DFT results

- amorphous InGaZnO4 (a-InGaZnO4), O atom (neighbours Ga at 1.94 Å (which has 4 O), Zn at 1.98 Å (5 O), In at 2.16 Å (6 O), In at 2.17 Å (6 O); 2.43 Å from the defect) at interstitial H (charge -1; as H on metal; nearest metals Ga at 1.6 Å, Zn at 1.8 Å, Ga at 2.9 Å, In at 3.0 Å and Ga at 3.2 Å): LAK on r²SCAN geometries (remark: such values missed their lab check; a learned potential made the glass; usually not the lowest form at this charge) NQCC C_Q for ¹⁷O 2.34 MHz, asymmetry parameter of the nuclear quadrupole interaction 0.66